With PBE+D3(BJ), we obtain for a 2D form of W₂S₃Se (space group No. 10) (thickness of 2 layers) (remark: doubtful) a CBM effective mass of 0.64 m₀.
With PBEsol, we obtain for Si₃GeO₈ (space group No. 5) a CBM effective mass of 0.62 m₀.
With PBE+D3(BJ), we obtain for a 2D form of tetradymite-type Sb₂SeTe₂ (space group No. 166) (thickness of 2 layers) a CBM effective mass of 0.09 m₀.
Calculations on La2ScInO6 (space group P21/c) with PBE yield a CBM effective mass of 0.60 m₀.